Crystal	Symmetry	Case	Method	Remark	Result
AlAs	-	substitutional Fe impurity at the Al site, defect conc. 1E20/cm³, zero charge, 5 unpaired e⁻	r2SCAN + T-matrix and Boltzmann transport	this method missed its lab check; leaves out scattering by the defect's spin or reorientation	relative decrease in lattice thermal conductivity κL at 300 K 46 %; added lattice thermal resistivity Δ(1/κL) at 300 K 8.4 m K/kW
zinc-blende AlP	-	substitutional Mg impurity at the Al site, q = -1, n_def = 1 × 10²⁰ cm⁻³, no scattering by free carriers	PBEsol (partly with r2SCAN force constants) + T-matrix and Boltzmann transport	the same calculation in r2SCAN missed its lab check on dopants that give free carriers; the defect's scattering is probably a little low	relative decrease in lattice thermal conductivity κL at 300 K 25 %; added lattice thermal resistivity Δ(1/κL) at 300 K 4.1 m K/kW
alpha-Al2O3	-	substitutional Mn impurity at the Al site, defect conc. 1E20/cm3, q = +1, 3 unpaired e⁻, directional avg., excl. free-carrier scattering	PBEsol (partly with r2SCAN force constants) + T-matrix and Boltzmann transport	the same calculation in r2SCAN missed its lab check on dopants that give free carriers; the defect's scattering is probably a little low; leaves out scattering by the defect's spin or reorientation	relative decrease in lattice thermal conductivity κL at 300 K 8.3 %; added lattice thermal resistivity Δ(1/κL) at 300 K 2.5 m K/kW
diamond cubic Si	Fd-3m	Zn on Si's site, charge -2, no free-carrier scattering, 1e20 defects/cm³	HSE06 (partly with r2SCAN force constants) + T-matrix and Boltzmann transport	the same calculation in r2SCAN missed its lab check on dopants that give free carriers	relative decrease in lattice thermal conductivity κL at 300 K 47 %; added lattice thermal resistivity Δ(1/κL) at 300 K 5.1 m K/kW
zinc-blende GeSi	-	substitutional P impurity at the Si site, ordered approximant, net defect charge +1 e, 1×10²⁶ defects/m³, e-ph scattering omitted	r2SCAN + T-matrix and Boltzmann transport	this method missed its lab check on dopants that give free carriers; the real, disordered material conducts heat much less well	relative decrease in lattice thermal conductivity κL at 300 K 8.9 %; added lattice thermal resistivity Δ(1/κL) at 300 K 0.77 m K/kW
4H-SiC	P6_3mc, #186	substitutional Pt impurity at the Si site, polytype 4H, Si h-site, defect charge -1, spin 2S = 3, no carrier-phonon scattering, N_def = 1×10²⁰ cm⁻³, orientational average	HSE06 (partly with r2SCAN force constants) + T-matrix and Boltzmann transport	the same calculation in r2SCAN missed its lab check on dopants that give free carriers; the defect's scattering is probably a little low; leaves out scattering by the defect's spin or reorientation; from a small supercell, whose images affect the defect strongly	relative decrease in lattice thermal conductivity κL at 300 K 70 %; added lattice thermal resistivity Δ(1/κL) at 300 K 4.9 m K/kW
Ge	-	substitutional B, q = -1, n_def = 1 × 10²⁰ cm⁻³, no scattering by free carriers	PBEsol (partly with r2SCAN force constants) + T-matrix and Boltzmann transport	the same calculation in r2SCAN missed its lab check on dopants that give free carriers; from a small supercell, whose images affect the defect strongly; the host's gap nearly or wholly closes in this functional	relative decrease in lattice thermal conductivity κL at 300 K 19 %; added lattice thermal resistivity Δ(1/κL) at 300 K 4.8 m K/kW
c-BN	-	substitutional Mg impurity at the B site, q = -1, n_def = 1 × 10²⁰ cm⁻³, no scattering by free carriers	HSE06 (partly with r2SCAN force constants) + T-matrix and Boltzmann transport	the same calculation in r2SCAN missed its lab check on dopants that give free carriers; the defect's scattering is probably a little low	relative decrease in lattice thermal conductivity κL at 300 K 54 %; added lattice thermal resistivity Δ(1/κL) at 300 K 1.3 m K/kW
InP	-	substitutional Ta impurity at the In site, defect conc. 1E20/cm³, zero charge, 2 unpaired e⁻	PBEsol (partly with r2SCAN force constants) + T-matrix and Boltzmann transport	the same calculation in r2SCAN missed its lab check; leaves out scattering by the defect's spin or reorientation; from a small supercell, whose images affect the defect strongly	relative decrease in lattice thermal conductivity κL at 300 K 43 %; added lattice thermal resistivity Δ(1/κL) at 300 K 15 m K/kW
β-Si3N4	-	Li interstitial defect, direction-averaged, q = +1, n_def = 1e20 cm⁻³, carrier-phonon scattering not included	r2SCAN + T-matrix and Boltzmann transport	this method missed its lab check on dopants that give free carriers; the defect's scattering is probably a little low; this method makes the pure crystal's conductivity far too high; a defect's relative effect may be much too large; rough, as an atom is too loosely held to be harmonic	relative decrease in lattice thermal conductivity κL at 300 K 16 %
InN	-	substitutional O impurity at the N site, direction-averaged, q = +1, n_def = 1e20 cm⁻³, carrier-phonon scattering not included	r2SCAN + T-matrix and Boltzmann transport	this method missed its lab check on dopants that give free carriers; the defect's scattering is probably a little low	relative decrease in lattice thermal conductivity κL at 300 K 17 %; added lattice thermal resistivity Δ(1/κL) at 300 K 1.7 m K/kW
c-BAs	-	substitutional Cr impurity at the B site, defect conc. 1E20/cm³, zero charge, 3 unpaired e⁻	r2SCAN + T-matrix and Boltzmann transport	this method missed its lab check; leaves out scattering by the defect's spin or reorientation; rough, as an atom is too loosely held to be harmonic	relative decrease in lattice thermal conductivity κL at 300 K 96 %; added lattice thermal resistivity Δ(1/κL) at 300 K 15 m K/kW
zinc-blende BP	F-43m, #216	substitutional In impurity at the B site, neutral, defect concentration 1 × 10²⁰ cm⁻³	r2SCAN + T-matrix and Boltzmann transport	this method missed its lab check	relative decrease in lattice thermal conductivity κL at 300 K 71 %; added lattice thermal resistivity Δ(1/κL) at 300 K 5.3 m K/kW
rutile SnO2	P42/mnm	Mo on Sn's site, charge +2, no free-carrier scattering, 1e20 defects/cm³, averaged over directions	r2SCAN + T-matrix and Boltzmann transport	this method missed its lab check on dopants that give free carriers; the defect's scattering is probably a little low; the change in the bonds probably reaches beyond the atoms calculated	relative decrease in lattice thermal conductivity κL at 300 K 28 %; added lattice thermal resistivity Δ(1/κL) at 300 K 8.2 m K/kW
GaN	-	V_Ga, direction-averaged, q = -3, n_def = 1e20 cm⁻³, carrier-phonon scattering not included	HSE06 (partly with r2SCAN force constants) + T-matrix and Boltzmann transport	the same calculation in r2SCAN missed its lab check on dopants that give free carriers; the defect's scattering is probably a little low; a lower structure may have been missed; this charge state may not be the stable one	relative decrease in lattice thermal conductivity κL at 300 K 61 %; added lattice thermal resistivity Δ(1/κL) at 300 K 6.6 m K/kW
zinc-blende GaP	F-43m	W on Ga's site, charge -1, no free-carrier scattering, 1e20 defects/cm³	HSE06 (partly with r2SCAN force constants) + T-matrix and Boltzmann transport	the same calculation in r2SCAN missed its lab check on dopants that give free carriers; the defect's scattering is probably a little low; from a small supercell, whose images affect the defect strongly	relative decrease in lattice thermal conductivity κL at 300 K 62 %; added lattice thermal resistivity Δ(1/κL) at 300 K 15 m K/kW
AlN	-	Zn interstitial defect, direction-averaged, q = +2, n_def = 1e20 cm⁻³, carrier-phonon scattering not included	HSE06 (partly with r2SCAN force constants) + T-matrix and Boltzmann transport	the same calculation in r2SCAN missed its lab check on dopants that give free carriers; the defect's scattering is probably a little low	relative decrease in lattice thermal conductivity κL at 300 K 65 %; added lattice thermal resistivity Δ(1/κL) at 300 K 5.4 m K/kW
monoclinic HfO2	-	substitutional C impurity at the O site, threefold-coordinated O site, -2 charge state, free-carrier scattering neglected, defect concentration 1×10²⁰ cm⁻³, directionally averaged	PBEsol (partly with r2SCAN force constants) + T-matrix and Boltzmann transport	the same calculation in r2SCAN missed its lab check on dopants that give free carriers; the defect's scattering is probably a little low; the host's anharmonic force constants fit less well than usual	relative decrease in lattice thermal conductivity κL at 300 K 17 %; added lattice thermal resistivity Δ(1/κL) at 300 K 16 m K/kW
bromellite (BeO)	-	H interstitial defect, direction-averaged, q = +1, n_def = 1e20 cm⁻³, carrier-phonon scattering not included	PBEsol (partly with r2SCAN force constants) + T-matrix and Boltzmann transport	the same calculation in r2SCAN missed its lab check on dopants that give free carriers; the defect's scattering is probably a little low; rough, as an atom is too loosely held to be harmonic	relative decrease in lattice thermal conductivity κL at 300 K 53 %; added lattice thermal resistivity Δ(1/κL) at 300 K 3.0 m K/kW
zinc-blende InAs	F-43m	Sc on In's site, neutral, 1e20 defects/cm³	r2SCAN + T-matrix and Boltzmann transport	this method missed its lab check; the host's gap nearly or wholly closes in this functional	relative decrease in lattice thermal conductivity κL at 300 K 37 %; added lattice thermal resistivity Δ(1/κL) at 300 K 24 m K/kW
cubic diamond (C)	-	substitutional W, defect conc. 1E20/cm³, zero charge, 2 unpaired e⁻	r2SCAN + T-matrix and Boltzmann transport	this method missed its lab check; leaves out scattering by the defect's spin or reorientation	relative decrease in lattice thermal conductivity κL at 300 K 83 %; added lattice thermal resistivity Δ(1/κL) at 300 K 2.1 m K/kW
ZnO	-	substitutional Mg impurity at the Zn site, charge state 0, defect concentration 1×10²⁰ cm⁻³, orientational average	r2SCAN + T-matrix and Boltzmann transport	this method missed its lab check	relative decrease in lattice thermal conductivity κL at 300 K 10 %; added lattice thermal resistivity Δ(1/κL) at 300 K 2.3 m K/kW
GaInZnO4	R3m, #160	substitutional Fe impurity at the Zn site, ordered approximant, 1e20 defects/cc, each with charge +1 and 5 unpaired e⁻, excl. free-carrier scattering, directional avg.	HSE06 (partly with r2SCAN force constants) + T-matrix and Boltzmann transport	the same calculation in r2SCAN missed its lab check on dopants that give free carriers; the defect's scattering is probably a little low; leaves out scattering by the defect's spin or reorientation; the real, disordered material conducts heat much less well; probably a little high, from the phonon mesh	relative decrease in lattice thermal conductivity κL at 300 K 4.2 %; added lattice thermal resistivity Δ(1/κL) at 300 K 1.7 m K/kW
β-Ga2O3	C2/m	vacancy on O's site, threefold (two octahedral Ga neighbors) O site, charge +2, no free-carrier scattering, 1e20 defects/cm³, averaged over directions	r2SCAN + T-matrix and Boltzmann transport	this method missed its lab check on dopants that give free carriers; the defect's scattering is probably a little low; probably a little high, from the phonon mesh; a lower structure may have been missed; this charge state may not be the stable one	relative decrease in lattice thermal conductivity κL at 300 K 32 %; added lattice thermal resistivity Δ(1/κL) at 300 K 25 m K/kW